## HfZrV2S8 (No. 10), ferromagnetic (001) sheets with alternating magnetization
r²SCAN+rVV10 results
net spin moment: 0.00 μB/atom

## HfCrC2 (No. 123)
PET-OMat-S (machine-learned potential) results
remark: not the ground state
Hill-averaged shear modulus GH: 139.2 GPa
polycrystalline Young's modulus (Hill): 347.8 GPa
single-crystal elastic constant C11: 400.0 GPa
single-crystal elastic constant C12: 174.8 GPa
single-crystal elastic constant C13: 110.9 GPa
single-crystal elastic constant C33: 491.8 GPa

## Ge3SiO8 (No. 5), -1.6% (010) biaxial strain
DFT-r2SCAN results
hole effective mass (harmonic mean over directions): 2.841 m0

## wurtzite CdTe (P63mc)
Stillinger-Weber (force field) results
single-crystal elastic constant C44: 18.21 GPa
Poisson's ratio (Voigt–Reuss–Hill average): 0.298
longitudinal wave velocity of the polycrystalline aggregate: 3.436 km/s
transverse elastic wave velocity in the polycrystal: 1.844 km/s
Debye temperature from elastic wave velocities: 189.3 K
lab value: CdTe (cubic, F-43m): Debye temperature 162 K (300 K); CdTe (zincblende, F-43m): Poisson's ratio 0.41, longitudinal speed of sound 3.4 km/s (300 K), transverse speed of sound 1.7 km/s (300 K)